Computed values

Compound; Symmetry; Method; Result
monoclinic Li2Na2SSe3Zn2; Cm; HSE06; calculated band gap 2.15 eV
triclinic AlAs2Ga4N3; P1; PET-OMat-S+D3(BJ) (machine-learned potential); volume 15.0 Å³ per atom
monoclinic N6PVZn4; Cm; PBEsol; electron effective mass 1.04 electron masses
orthorhombic CLaNi2Sb; Cmcm; PBEsol; "density of states within about 0.2 eV of the Fermi level 0.756 states/eV per atom; shear modulus (Hill average) 49.49 GPa; Young's modulus (Hill average) 129.9 GPa; Poisson's ratio (Hill average) 0.312; longitudinal speed of sound in a polycrystal 4.790 km/s; transverse speed of sound in a polycrystal 2.504 km/s"